Compound & Symmetry & experiment & Theory & Result \\
\hline
manganese iron gallium nitride (MnFe$_2$GaN$_4$) & I$\bar{4}$2m & - & r²SCAN & magnetic moment 0.00 μB/atom \\
RhTeI & F$\bar{4}$3m & - & r2SCAN+D4 & magnetic moment 0.00 μB/atom \\
Er2Rh3Zn & P-3m1 & - & GGA-PBEsol & mass density 11.73 g/cm³; DOS(E$_F$) 0.25 per eV per atom \\
scandium fluoride (ScF$_3$) & Pm$\bar{3}$m & formation enthalpy = -1629.2 kJ/mol (298 K) & r2SCAN+rVV10 & formation energy per atom -4.27 eV per atom \\